Simulation summary

InGaZnO4 quenched into the amorphous state at 270 K ps⁻¹, Ga atom (bonded to 4 O; 3.85 Å from the defect) at interstitial H (charge +1; as a hydroxyl; nearest metals Zn at 2.3 Å, In at 2.5 Å, Zn at 2.8 Å, In at 2.9 Å and Zn at 3.1 Å) | LAK on r2SCAN geometries (remark: such values missed their lab check; a learned potential made the glass) | quadrupole interaction constant C_Q of the ⁷¹Ga nucleus: 12.7 MHz